First-principles data

HSE06 run on interstitial In atom in the vicinity of the a-Al₂O₃/a-InGa₃Zn₂O₈ interface, 5.7 Å into the amorphous InGa3Zn2O8 from interface 2, bonded to 6 O at charge +3, bonded to 1 In + 3 O at charge +1, Fermi level at the VBM of amorphous InGa3Zn2O8, against tetragonal In (remark: one site in one model; not converged with the cell's size; a hybrid's energy for a metal is a doubtful reference; not checked against measurements) finished: formation energy (charge +3) = -7.92 eV
HSE06 on r2SCAN+rVV10 geometries run on HfO₂ in the polar orthorhombic Pca2_1 structure with N substituted on 1.56% and H on 1.56% of the anion sites, stress-free Hf₃₂O₆₂NH supercell, uniform ferroelectric switching through the tetragonal phase (remark: not checked against measurements) finished: switching barrier = 76.7 meV per formula unit
optB86b-vdW run on a parallel bilayer of WS2 sliding from AbA BcB to AbA CaC stacking, sites lettered from the bottom, anions in capitals (remark: not checked against measurements; this method probably binds layers somewhat too strongly) finished: interlayer binding energy = 24.77 meV/Å², sliding barrier = 14.55 meV per unit cell, sliding barrier per area = 1.674 meV/Å²
binary-encounter-Bethe (BEB) theory on G0W0 levels//ωB97X-D3(BJ) run on gaseous BMe2(dmp), name: (3-dimethylaminopropyl)dimethylborane (remark: this method missed its lab check) finished: peak total electron-impact ionization cross section = 26.1 Å²
PBEsol on HSE06 geometries run on alpha-Al2O3 [R-3c], F on O's site next to F on O's site, charge +1, spin 1/2, about C2 symmetry, nucleus: F with 2 Al at 1.80 to 1.86 Å, part of the defect, 2.38 Å from the atom with the most spin, mean of 2 alike (remark: this charge is never the stable one) finished: net spin on the atom (in its Voronoi cell) = 0.120 electrons
G0W0@ωB97X-D3(BJ)//ωB97X-D3(BJ) run on gaseous Al(CF3)Cl, name: chloro(trifluoromethyl)aluminium (remark: not checked against measurements) finished: binding energy of occupied level 7 (counted from the highest, with levels of like energy grouped) = 14.7 eV, binding energy of occupied level 8 (counted from the highest, with levels of like energy grouped) = 15.1 eV, binding energy of occupied level 9 (counted from the highest, with levels of like energy grouped) = 15.1 eV, binding energy of occupied level 10 (counted from the highest, with levels of like energy grouped) = 15.6 eV, binding energy of occupied level 11 (counted from the highest, with levels of like energy grouped) = 15.6 eV, binding energy of occupied level 12 (counted from the highest, with levels of like energy grouped) = 16.7 eV
G0W0@ωB97X-D3(BJ)//ωB97X-D3(BJ) run on gaseous Ta(NtBu)H, name: (tert-butylimido)hydridotantalum (remark: not checked against measurements; a ground state's spin is unsure; spin-contaminated; lacks the spin-orbit correction) finished: binding energy of occupied level 7 (counted from the highest, with levels of like energy grouped) = 13.9 eV, binding energy of occupied level 8 (counted from the highest, with levels of like energy grouped) = 15.2 eV, binding energy of occupied level 9 (counted from the highest, with levels of like energy grouped) = 15.4 eV, binding energy of occupied level 10 (counted from the highest, with levels of like energy grouped) = 17.6 eV, binding energy of occupied level 11 (counted from the highest, with levels of like energy grouped) = 22.3 eV, binding energy of occupied level 12 (counted from the highest, with levels of like energy grouped) = 22.7 eV
ωB97X-V run on bimolecular oxidative-addition reaction between RuCl₂(CO)₂(g) and SiH₂Cl₂(g) producing Ru(SiH₂Cl)Cl₃(CO)₂(g) (remark: a species has a lower, rearranged form; a species is a high-lying triplet, not what would really form) finished: Hirshfeld charge on the Ru in the product = 0.36 e
harmonic transition-state theory on RPBE//rev-vdW-DF2 run on Si₂Cl₆* → 2 SiCl₃* at the Ni/Si-terminated NiSi(111) surface covered beforehand by 1.7 CH₂CHCH₂ per square nanometre, in-plane cell area 1.16 nm² (remark: the layer rearranges into a higher form than its reference, and a lower one may exist; DFT didn't follow the whole path; may be too fast, as any rise to the separated fragments isn't counted; the reactant is unbound in this method, so this means little) finished: log10 of the forward rate constant in s⁻¹ (200 °C) = -10.5, log10 of the forward rate constant in s⁻¹ (300 °C) = -6.5, log10 of the forward rate constant in s⁻¹ (400 °C) = -3.7
r2SCAN run on O vacancy with 2 N in place of 2 O beside it near the interface of amorphous SiO2 on β-Ga2O3(-201), 1.0 Å deep, β-Ga₂O₃ side of interface 1 (remark: one site in one model; the defect moves or rebonds away from this site; includes a wider rearrangement of the stack; the same calculation in HSE06 missed its lab check) finished: transition level above valence band of β-Ga2O3 (+1/0) = 1.52 eV
r2SCAN+rVV10 run on OSG (SiCOH) with one methyl group per Si atom (modeled as Si₂₂C₂₂O₃₃H₆₆), reaction Si-CH3 + CH3OH → Si-OCH3 + CH4 of one molecule with one Si-CH3 bond, transition-state structure for one Si–C bond (initially 1.84 Å) chosen for its low-lying TS, where the attacked Si has 3 O and 1 C neighbors and the leaving C has 3 H and 1 Si, at 111°, 111° and 112° to the bond (remark: the glass is a bond-switching model) finished: Bader charge of the attacked Si = 3.19 e, Bader charge of the leaving C = -0.66 e, Bader charge of the molecule's O = -1.30 e, Bader charge of the transferred H = 0.41 e
PBEsol on HSE06 geometries run on 3C-carborundum [#216], Fe substituting for Si, 3C polytype, charge -1, spin 5/2, about Td symmetry, nucleus: C with 4 Si at 1.88 to 1.89 Å, 3.61 Å from the atom with the most spin, mean of 12 alike finished: isotropic ¹³C hyperfine coupling a = 0.06 MHz, axial ¹³C hyperfine coupling b (A∥ = a + 2b) = 0.30 MHz, net spin on the atom (in its Voronoi cell) = 0.005 electrons
TASK on r2SCAN geometries run on GaAlAs₂ (space group P-4m2) in which Mg replaces 3.12% of the Ga atoms (3.4×10²⁰ cm⁻³), ordered-alloy model without spin-orbit coupling, periodic arrangement of neutral dopant atoms, undoped bulk r2SCAN cell dimensions (remark: not checked against measurements) finished: energy of the conduction valley at Γ relative to the band edge (undoped host) = 0.161 eV, change on doping in the energy of the conduction valley at Γ relative to the band edge = -0.003 eV, energy of the conduction valley at 0.94 of the way from Γ to M relative to the band edge (undoped host) = 0.354 eV, change on doping in the energy of the conduction valley at 0.94 of the way from Γ to M relative to the band edge = -0.017 eV
RPBE run on 2H-tungsten(IV) selenide, complex of Cl substituting for Se and P substituting for Se, 2H polytype, lattice parameters from experiment, C3v defect in the 0 charge state finished: mean distance from P to 3 W neighbours (for the defect's P) = 2.446 Å, mean distance from Cl to 3 W neighbours (for the defect's Cl) = 2.476 Å
one-shot HSE06 on r2SCAN+rVV10 orbitals and geometries run on unsupported (011) nanosheet comprising 8 cationic layers of orthorhombic Pca21-Hf₀.₅Zr₀.₅O₂, P along c, Hf and Zr ordered on alternate planes, F substituted for 2 O per 37 Å² on each face, 2 F per O removed (remark: not checked against measurements; the bare film is only metastable) finished: change in ionisation energy from the bare film (from the bulk band edge, mean of both faces) = 3.40 eV
ωB97M-V//r2SCAN+rVV10 run on SiMe3(NMe2) adsorbed on hydroxylated MgO(111), with 13.1 bridging OH per nm², adsorbed without dissociation, 1.09/nm² (remark: not checked against measurements) finished: adsorption energy (negative if bound) = -0.67 eV
HSE06 on r2SCAN geometries run on amorphous In-Zn mixed oxide with a molar In-to-Zn ratio of 2:1, O atom (bonded to 3 In and 1 Zn; 3.71 Å from the defect) at an O vacancy holding one H (charge +1; as H on metal; the missing O was bonded to 3 In and 1 Zn; nearest metals In at 2.0 Å, Zn at 2.2 Å, In at 2.2 Å, In at 2.7 Å and Zn at 3.3 Å) (remark: such values missed their lab check; a learned potential made the glass) finished: quadrupole coupling C_Q of ¹⁷O = 3.37 MHz
ωB97M-V//PBE0-D3(BJ) run on gas-phase reaction Sc(Me-amd)3 + H2O → Sc(OH)(Me-amd)2 + HMe-amd, Me-amd: N,N'-dimethylacetamidinato (remark: not checked against measurements) finished: Gibbs energy of reaction at 298 K and 1 bar = -3 kJ/mol, Gibbs energy of reaction at 500 K and 1 bar = -18 kJ/mol, Gibbs energy of reaction at 700 K and 1 bar = -33 kJ/mol
r2SCAN run on rhodium monosilicide [#62], vacancy-mediated migration of Ag, substitutional on the Si site, paired with a Si vacancy, b < a < c setting (remark: this method missed its lab check) finished: activation energy of diffusion at a fixed vacancy concentration = 0.37 eV
r2SCAN+rVV10 on r2SCAN geometries run on Ni atom dissolved interstitially in amorphous Ga₂O₃, q = +3, E_F = E_g/2 above the VBM, average of the lowest-energy sites of all cells (remark: not checked against measurements; a learned potential made the glass) finished: solution energy (against bulk Ni) = -0.07 eV, solution energy (against a free Ni atom) = -4.91 eV
r2SCAN run on monolayer CuYP₂Se₆ in the CuInP₂S₆ structure, in a form with the mobile ion in the middle plane, moved towards the other metal, on the polar form's lattice (remark: not checked against measurements) finished: energy relative to the polar form = 20.55 meV per 10-atom cell
ωB97M-V/SMD//B3LYP-D4 run on aqueous germanium–hydrogen bond oxidation in the GeH₂(SiH₃)–H cluster model of SiGe with ClO⁻ as the oxidizing agent, one-step oxidation, [etchant] = 1 M, 3 extra explicit H2O (remark: this method missed its lab check; B3LYP-D4 and ωB97M-V disagree, so the saddle may be misplaced; only the oxidant's O transfer was searched, and its Cl transfer may be much faster; ωB97M-V's barriers for Ge and SiGe are far above those from measured etch rates) finished: gas-phase electronic part of the Gibbs energy barrier at 25 °C = 66.4 kJ/mol, continuum solvation part of the Gibbs energy barrier at 25 °C = 12.9 kJ/mol, zero-point part of the Gibbs energy barrier at 25 °C = 1.2 kJ/mol, thermal enthalpy part of the Gibbs energy barrier at 25 °C = -1.3 kJ/mol, entropic (-TΔS) part of the Gibbs energy barrier at 25 °C = 53.9 kJ/mol
HSE06 ΔSCF run on interface model of orthorhombic Hf₀.₅Zr₀.₅O₂(100) on a-Al₂O₃, O atom (bonded to 2 Al at 1.84 to 2.14 Å, 1 Hf at 2.22 Å and 1 Zr at 2.32 Å; 2.2 Å from the defect's centre; 0.1 Å into the amorphous Al2O3 from the interface) at an O vacancy (charge +2; at the interface) in a stack (remark: atoms' shifts narrowly missed their lab check; one small model of the interface; the alloy is an ordered stand-in; includes this model's interface dipole) finished: core-level O 1s binding-energy shift (relative to the mean line inside the orthorhombic Hf0.5Zr0.5O2 without the defect) = 0.94 eV
PBEsol on HSE06 geometries run on 2H-aluminium nitride, complex of S substituting for N and Zn substituting for Al, charge +1, spin 1/2, about Cs symmetry, nucleus: S with 3 Al at 2.19 to 2.27 Å and 1 Zn at 2.23 Å, part of the defect, 3.22 Å from the atom with the most spin (remark: the isotropic part lacks core polarization) finished: isotropic ³³S hyperfine coupling a = 1.17 MHz, axial ³³S hyperfine coupling b (A∥ = a + 2b) = 4.56 MHz
LAK on r2SCAN geometries run on hexagonal SiC (4H, P6₃mc) containing 7.6×10²⁰ Be atoms/cm³ in place of 1.56% of the C atoms, dopants: neutral and periodic, site: quasi-cubic, neighbors: 4 Si, lattice: undoped r2SCAN, site symmetry: 3m, SOC: off (remark: not checked against measurements; another form is close in energy, and other methods may prefer it) finished: magnetic moment per dopant = 2 μB, magnetic moment on Be = 0.41 μB, magnetic moment on Be's neighbors = 0.40 μB
r2SCAN ΔSCF on r2SCAN+rVV10 geometries run on pristine Ta(110), C atom (in C3H9Si; bonded to 3 H and Si) of the adsorbed product of the step SiHMe3 → SiMe3* + H*, coverage = 0.81/nm2 (remark: its lab check passed, but had no case like this; the product may have lower forms) finished: core-level C 1s binding energy (from the Fermi level, calibrated to one measured line) = 283.82 eV
RPBE run on Al substituted for Si at the coincidence interface of tetragonal WSi₂(110) and the Si-terminated 3C-SiC(111) surface, Γ = 1/0.71 atoms/nm², 4:9 interface supercell, twisted by 0.2°, SiC lattice strained -1.7% and -2.5% (remark: the same calculation in r2SCAN missed its lab check; an idealized interface, with no sites tried inside the SiC; includes a transfer of charge that parted faces wouldn't have) finished: Rice-Wang change in the work of separation per solute atom (negative if embrittling) (solute on the SiC fracture surface) = -0.28 eV
PBEsol run on wurtzite GaN [P63mc], interstitial Fe, in the lowest form on its migration path (remark: a rival form or path lies close; the supercell may bias an open shell's anisotropy; not checked against measurements) finished: lowest principal value of the elastic dipole (positive if it expands the crystal) (charge +1, Fermi level at the valence band top) = 16.3 eV, middle principal value of the elastic dipole (positive if it expands the crystal) (charge +1, Fermi level at the valence band top) = 17.6 eV, highest principal value of the elastic dipole (positive if it expands the crystal) (charge +1, Fermi level at the valence band top) = 18.8 eV
HSE06+D3(BJ) run on sulfur vacancy with added NH near the interface of amorphous SiO₂ on monolayer MoS₂, located in the single layer of MoS₂, 1.5 Å off interface #1 (remark: one site in one model; a broken-symmetry spin state; not checked against measurements) finished: binding energy (positive if bound) relative to a free NH radical (Fermi level at the CBM of monolayer MoS2) = 5.85 eV
LAK with a full core hole on r2SCAN geometries run on amorphous In-Ga oxide (In:Ga = 1:2), O atom (neighbours Ga at 1.83 Å (which has 4 O), Ga at 1.86 Å (4 O), In at 2.17 Å (5 O); 2.64 Å from the defect) at an O vacancy (charge 0; the missing O was bonded to 2 In and 2 Ga; nearest metals Ga at 1.5 Å, In at 1.8 Å, In at 2.2 Å, Ga at 2.5 Å and Ga at 3.7 Å), 1 eV broadening, energy scale calibrated to ZnO's measured peak (remark: such values missed their lab check; a learned potential made the glass) finished: onset of the O K-edge absorption (where the cross-section reaches 0.25 Mb) = 532.52 eV, centroid of the O K-edge absorption (over 528 to 548 eV) = 538.31 eV, peak energy of the O K-edge absorption (1st of 3 peaks) = 534.1 eV, peak energy of the O K-edge absorption (2nd of 3 peaks) = 535.6 eV, peak energy of the O K-edge absorption (3rd of 3 peaks) = 539.9 eV
transition-state theory on HSE06-D3(BJ)//r2SCAN+rVV10 run on Ge(111):H with one H bonded to each outermost Ge, reaction Ge-H* + ZnEt2 → Ge-ZnEt* + C2H6 (ligand exchange on a hydrogen-ended surface), A = 1.25 nm² per surface cell (remark: not checked against measurements) finished: log10 of the rate of crossing the barrier in s⁻¹ (from the gas at 1 Torr, per free site, 100 °C) = -7.2, log10 of the rate of crossing the barrier in s⁻¹ (from the gas at 1 Torr, per free site, 200 °C) = -5.4, log10 of the rate of crossing the barrier in s⁻¹ (from the gas at 1 Torr, per free site, 300 °C) = -4.3, log10 of the rate of crossing the barrier in s⁻¹ (from the gas at 1 Torr, per free site, 400 °C) = -3.4, log10 of the rate constant of crossing the barrier in s⁻¹ (from the adsorbed state, 100 °C) = -2.0, log10 of the rate constant of crossing the barrier in s⁻¹ (from the adsorbed state, 200 °C) = 1.1
PBEsol ΔSCF on HSE06+D3(BJ) geometries run on amorphous HfO2 on monolayer WS2, O atom (bonded to 3 Hf at 2.01 to 2.28 Å; 2.4 Å from the defect's centre; 3.7 Å into the amorphous HfO2 from the interface) at an O vacancy (charge +2; 2.1 Å into the amorphous HfO2 from the interface) in a stack (remark: atoms' shifts narrowly missed their lab check; one small model of the interface; includes a wider rearrangement of the stack) finished: core-level O 1s binding-energy shift (relative to the mean line inside the amorphous HfO2 without the defect) = 0.64 eV, initial-state part of the O 1s shift (relative to the mean line inside the amorphous HfO2 without the defect) = 0.69 eV, final-state (screening) part of the O 1s shift (relative to the mean line inside the amorphous HfO2 without the defect) = -0.05 eV